* intermetallic HfTi2V6Mn3 in Immm, No. 71: PBEsol volume 13 Å³ per atom
* intermetallic NiCu2Al in I4/mmm, No. 139: WC volume 12 Å³ per atom
* hexagonal Sb2Te in P-3m1, +0.8% uniaxial strain along [1-100]: r2SCAN+D3(BJ) volume 32 Å³ per atom
* W2C (tungsten carbide) in Pnnm, No. 58: HSE06 volume 12 Å³ per atom